DFT results

When the As–H complex (As(Ga)–H(i)) in gallium arsenide (charge 0, spin 1/2, about C3v symmetry, nucleus: Ga with 4 As at 2.45 Å, 6.08 Å from the atom with the most spin, mean of 3 alike) is calculated with r²SCAN on HSE06 geometries (remark: this charge is never the stable one; rough, as it's sensitive to the k-mesh; the isotropic part lacks core polarization; in a test radical the isotropic part was over 25% off the all-electron value), the ⁶⁹Ga isotropic hyperfine coupling is 11.3 MHz and the ⁶⁹Ga anisotropic hyperfine parameter b (A∥ = a + 2b) is 1.41 MHz.